With HSE06, we obtain for V_O–H complex near the a-HfO2/a-SiO2 interface, model 2 (in the amorphous HfO2, 0.3 Å away from interface 1) (remark: one site in one model; not checked against measurements) a binding energy (positive if bound) relative to interstitial H 3.9 Å into the amorphous SiO2 (Fermi level at the CBM of amorphous HfO2) of 0.24 eV.